According to r2SCAN, amorphous 54.1In2O3·9.8Ga2O3·19.7ZnO·16.4SnO2 (remark: a learned potential made the glass) has a static dielectric constant of 15.7. According to r2SCAN, amorphous In10Ge23As35Se32 (remark: a learned potential made the glass) has a static dielectric constant of 17.3. According to r2SCAN, amorphous As27Si10Ge9Se54 (remark: a learned potential made the glass) has a static dielectric constant of 9.54. At the r2SCAN level, amorphous (HfO2)0.87(ZrO2)0.13 (remark: a learned potential made the glass) shows a static dielectric constant of 20.0. According to r2SCAN, amorphous Hf72Y17Zr11 oxide (remark: a learned potential made the glass) has a static dielectric constant of 22.2. According to r2SCAN, amorphous 55Nb2O5·45BaO (remark: a learned potential made the glass) has a static dielectric constant of 19.0. According to r2SCAN, amorphous 13HfO2·87TeO2 (remark: a learned potential made the glass) has a static dielectric constant of 21.1. At the r2SCAN level, amorphous 61.3Al2O3·38.7SiO2 (remark: a learned potential made the glass) shows a static dielectric constant of 8.12. According to r2SCAN, amorphous Sn46In24Ge22Al8 oxide (remark: a learned potential made the glass) has a static dielectric constant of 12.1. According to r2SCAN, amorphous Si59Ba28Mg13 oxide (remark: a learned potential made the glass) has a static dielectric constant of 8.36. According to r2SCAN, amorphous 39.3In2O3·32.6GeO2·19.3ZnO·8.9Al2O3 (remark: a learned potential made the glass) has a static dielectric constant of 12.0. According to r2SCAN, amorphous 38.2Ta2O5·24.4Y2O3·37.4HfO2 (remark: a learned potential made the glass) has a static dielectric constant of 19.5. According to r2SCAN, amorphous 56.9Al2O3·22.8SiO2·14.6HfO2·5.7La2O3 (remark: a learned potential made the glass) has a static dielectric constant of 9.54. According to r2SCAN, amorphous Si0.91Al0.09O0.387N1.046 (remark: a learned potential made the glass) has a static dielectric constant of 7.57. At the r2SCAN level, amorphous 38.5In2O3·46.2HfO2·15.4Ga2O3 (remark: a learned potential made the glass) shows a static dielectric constant of 15.2. At the r2SCAN level, amorphous 35.7Y2O3·23Nb2O5·41.3ZrO2 (remark: a learned potential made the glass) shows a static dielectric constant of 22.1. At the r2SCAN level, amorphous Si0.71Ca0.29O1.286N0.282 (remark: a learned potential made the glass) shows a static dielectric constant of 7.29. According to r2SCAN, amorphous 75.4In2O3·24.6SiO2 (remark: a learned potential made the glass) has a static dielectric constant of 14.2. At the r2SCAN level, amorphous Ti51Ba49 oxide (remark: a learned potential made the glass) shows a static dielectric constant of 16.4. At the r2SCAN level, amorphous 34.4Al2O3·18.3Y2O3·29SiO2·18.3HfO2 (remark: a learned potential made the glass) shows a static dielectric constant of 10.7. According to r2SCAN, amorphous 37.5HfO2·37.5SiO2·15Ta2O5·10Al2O3 (remark: a learned potential made the glass) has a static dielectric constant of 11.1. According to r2SCAN, amorphous Ge17Sb11Se72 (remark: a learned potential made the glass) has a static dielectric constant of 10.7. According to r2SCAN, amorphous Nb55Hf45 oxide (remark: a learned potential made the glass) has a static dielectric constant of 19.3. According to r2SCAN, amorphous Nb25Ge13Bi5Te57 oxide (remark: a learned potential made the glass) has a static dielectric constant of 22.4.